We ran ωB97M-V//ωB97X-D3(BJ) on gaseous LaCl3(PMe3) (name: trichloro(trimethylphosphine)lanthanum) and found that its La 5d component of the MO hosting the attached electron after geometry relaxation of the anion is 52 %, its La 6s component of the MO hosting the attached electron after geometry relaxation of the anion is 27 %, its weight of the relaxed anion's excess-electron orbital outside the span of the occupied free-atom shells is 13 % and its excess-electron orbital RMS radius (optimised anion) is 2.4 Å.